Computed values

## NiO4Pt (I41md, no. 109)
r²SCAN+U results
average volume per atom: 10.2 Å³/atom

## SrLa2C6 (P21)
strained cells' stresses (r²SCAN) results
longitudinal elastic modulus (AMSET input): 142 GPa

## dicalcium silicide (Ca2Si) (Fm-3m, no. 225)
r²SCAN results
calculated density: 1.96 g/cc
formation energy ΔEcp relative to the most competing phases: -43 meV atom⁻¹
crystal binding energy relative to isolated atoms: 3.49 eV atom⁻¹
experimental value: Ca2Si (Pnma): density 2.12 g/cm³ (X-ray)

## CGeNbTi2 (Cmcm, no. 63)
PBEsol results
shear modulus: 111 GPa
Young's modulus E: 277 GPa

## Cl2N2Ti3 (R-3m, no. 166)
r²SCAN results
magnetization M: 0.00 μB/atom

## magnesium orthovanadate (Mg3V2O8) (R-3m, no. 166)
AMSET without the carriers' screening of phonons (r²SCAN's bands fitted to HSE06's, with spin-orbit coupling) results
POP share of the total electron scattering rate at 900 K (pure crystal): 98 %
n-type power factor anisotropy at 900 K (AMSET, best-axis peak over worst-axis value at the same doping): 1.6
n-type PF_max at 900 K (AMSET, best axis): 1.6 μW/(cm K²)
electrical conductivity at an electron concentration of 10¹⁹ cm⁻³ and 900 K (AMSET): 0.00 S/cm
electron mobility at n = 10¹⁹ cm⁻³ and 900 K (AMSET): 0.0 cm2/V·s

## O9Sc2Ti3 (Cmc21, no. 36)
r²SCAN results
magnetization M: 0.00 μB/atom

## Ca2O4Pt (P-62m, no. 189)
HSE06 results
calculated direct band gap: 2.96 eV